Crystal & Space group & Functional & Remark & E_form [eV per atom] \\
\hline
SrAuBi & P63/mmc & optB88-vdW & - & -0.79 \\
MoV2TaC4 & Pmm2 & PBEsol & - & -0.40 \\
ordered Sc0.625Ga0.375N & Pmmm & HSE06 & - & -1.28 \\
WPd4 & I4/mmm & MACE-MPA-0 (machine-learned potential) & - & -0.09 \\
K2GeBr4 & C2/m & TPSS & doubtful: it includes the strain energy of another functional's geometry & -1.32 \\
ZrSnO4 & I-4m2 & SevenNet-l3i5 (machine-learned potential) & - & -2.43 \\
Pt2CuAl & P4mm & PBEsol & - & -0.46 \\
Cu8Ga & I4/mmm & HSE06 & - & -0.06 \\